Computed values

## W9Re (P4/mmm, No. 123)
r2SCAN results
highest vibration at Γ, without the longitudinal shift: 210 cm⁻¹